Task: estimate the r²SCAN+rVV10 result for O₇PbSr₃Ti [I4mm, tetragonal].
Answer: formation energy -2.75 eV per atom

Q: What does MACE-MPA-0 (machine-learned potential) give for Cd₃Hf₄MgN₈ [C2, monoclinic]?
A: The formation energy is -0.95 eV per atom.

Q: What does SevenNet-l3i5 (machine-learned potential) give for Au2PdIn [I4/mmm]?
A: The formation energy is -0.29 eV per atom.

Q: What does r²SCAN+SOC give for AlPt₇ [Fm3̄m, cubic]?
A: The formation energy is -0.33 eV per atom.

Task: estimate the HSE result for AuO₂Sc [R3̄m, rhombohedral].
Answer: formation energy -2.33 eV per atom

Task: estimate the r²SCAN+SOC result for Si₂Zn₄Zr₃ [P6̄2m, hexagonal].
Answer: formation energy -0.52 eV per atom

Task: estimate the SevenNet-0 (machine-learned potential) result for O₂S [I4₁/amd, tetragonal] (remark: doubtful: it includes the strain energy of another functional's geometry).
Answer: formation energy 0.00 eV per atom

Task: estimate the LDA result for NbRb₃SeTe₃ [R3m, rhombohedral].
Answer: formation energy -0.83 eV per atom

Task: estimate the WC result for Na₂PtS₂ [Immm, orthorhombic] (remark: doubtful: it includes the strain energy of another functional's geometry).
Answer: formation energy -0.88 eV per atom

Task: estimate the OFR2 result for CrHf₂Ir [P4/mmm, tetragonal].
Answer: formation energy -0.50 eV per atom

Task: estimate the PET-OMAD-S (machine-learned potential) result for Mo₃NbSSe₇ [Pm, monoclinic] (remark: doubtful: it includes the strain energy of another functional's geometry).
Answer: formation energy -0.79 eV per atom

Task: estimate the GGA-PBEsol result for Pu2InGe [P4/mmm] (remark: not the ground state; doubtful).
Answer: formation energy -0.46 eV per atom